Simulation summary

Compound, Case, Method, Remark, Result
the reaction (CH3)3CNH2* → CH3C(CH2)(CH3)NH2* + H* on Ir(111) precovered with 2.9 PF3 per nm², 1.03 nm² cell, r2SCAN+rVV10//rev-vdW-DF2, the same calculation in rev-vdW-DF2 missed its lab check on clean surfaces' barriers, energy barrier for the surface reaction from the adsorbed initial state 0.79 eV; difference in gas-referenced transition-state energy between the covered and clean surfaces (covered − clean) 0.16 eV
reaction Ru(cymene)(chd)* → Ru(cymene)* + chd* on Ru(0001) precovered with 10.1 H per nm², "1.59 nm² cell, chd: 1,3-cyclohexadiene, cymene: p-cymene", r2SCAN+rVV10//rev-vdW-DF2, "the same calculation in rev-vdW-DF2 missed its lab check on clean surfaces' barriers; the layer rearranges into a higher form than its reference, and a lower one may exist; the search may have missed a lower arrangement of the layer; the path may rise further; only an estimate, as no saddle converged", energy barrier for the surface reaction from the adsorbed initial state 1.37 eV